{"compound": "TiTaSi2", "space_group": "P2/m", "system": "in the TiTaAl2 lattice", "method": "HSE06", "calculated band gap Eg [eV]": 0.0}